A rhenium atom occupying a calcium lattice site (ReCa) in CaF2 in No. 225 was studied in DFT-r2SCAN, where its QTAIM charge of the Re atom with the defect in the +4 charge state equals 3.30 e, its QTAIM charge of the Re atom with the defect in the +3 charge state equals 2.96 e, its QTAIM charge of the Re atom with the defect in the +2 charge state equals 2.51 e, its QTAIM charge of the Re atom with the defect in the +1 charge state equals 1.99 e, its QTAIM charge of the Re atom with the defect in the 0 charge state equals 1.41 e and its QTAIM charge of the Re atom with the defect in the -1 charge state equals 0.80 e.
Within rev-vdW-DF2, the reaction EtCpH* → (EtCp)* + H* on Al-terminated Ni2Al3(10-11) (EtCpH: 1-ethylcyclopentadiene) is found to have a C-H bond length in the transition state (breaking bond) of 1.67 Å, a ν‡ (magnitude of the imaginary frequency, fixed slab) of 654 1/cm, a net charge on the adsorbate at the saddle point (Bader partitioning) of -1.50 e and a ΔE_ZPE‡ for the forward reaction of -0.15 eV.
Within DFT-HSE06, the aluminum-oxygen pair (AlSi–ON) in beta-Si3N4 in No. 176 (N site, CN = 3 (Si), d_avg = 1.73 Å, M = 0 μB (q = 0), 1 μB (q = -1)) (remark: one charge is never the lowest (negative U); one vibration describes it poorly; from an extrapolated curve; such values missed their lab check) is found to have a S (q = -1, from the q = 0 geometry) of 51.
HCl dissociation (HCl* → Cl* + H*) on Mo3Si(110), Si terminated, at a Cl precoverage of 8.9 per nm² (supercell area of 1.35 nm²) was studied in rev-vdW-DF2 (remark: this method missed its lab check on clean surfaces' barriers; the layer rearranges into a higher form than its reference, and a lower one may exist), where its Ea from the adsorbed reactant equals 1.22 eV, its Ea,rev (from separately adsorbed products) equals 1.13 eV and its energy of the activated complex relative to the reactant in the gas phase equals 1.02 eV.
the reaction Ru(cymene)(tmm)* → Ru(cymene)* + tmm* on Ru(0001) precovered with 5.0 O per nm² (1.59 nm² cell, cymene: p-cymene, tmm: trimethylenemethane) was studied in harmonic transition-state theory on rev-vdW-DF2 (remark: this method missed its lab check on clean surfaces' barriers; the path may rise further; only an estimate, as no saddle converged; may be too fast, as any rise to the separated fragments isn't counted), where its 200 °C forward rate constant, log10(k/s⁻¹) equals 0.4, its 300 °C forward rate constant, log10(k/s⁻¹) equals 2.6 and its 400 °C forward rate constant, log10(k/s⁻¹) equals 4.2.
Within PBEsol on r²SCAN geometries, an excess Ru atom in non-crystalline Ge2As3Se5 (+1 charge state, Fermi level at the middle of the gap, averaged over supercells using the most stable site in each) (remark: not checked against measurements; a learned potential made the glass; the guest binds to a flaw of the glass in some cells; the glass settled further in some cells) is found to have a dissolution energy relative to bulk Ru of 0.17 eV and an E_sol (ref. free Ru atom) of -7.60 eV.
solid B3N3Cl6 (SMILES ClB1N(Cl)B(Cl)N(Cl)B(Cl)N1Cl) (molecular crystal, space group R3, 1 formula unit per primitive cell) was studied in r²SCAN-D4//rev-vdW-DF2 (remark: the same calculation in rev-vdW-DF2 missed its lab check on differences between like compounds), where its sublimation energy at 0 K without ZPE equals 95.2 kJ/mol, its sublimation enthalpy ΔH_sub at 298 K equals 90.4 kJ/mol and its D4 dispersion contribution to the static sublimation energy equals 56.3 kJ/mol.
An O atom (bonded to 4 In; 3.76 Å from the defect) at an O vacancy (charge 0; the missing O was bonded to 3 In; nearest metals In at 1.7 Å, In at 2.1 Å, In at 2.5 Å, In at 3.1 Å and In at 3.1 Å) in amorphous In-Ga-Zn oxide (In:Ga:Zn = 4:1:1) was studied in LAK on r²SCAN geometries (remark: such values missed their lab check; a learned potential made the glass; it may ionize in a larger cell), where its C_Q(¹⁷O) equals -2.27 MHz.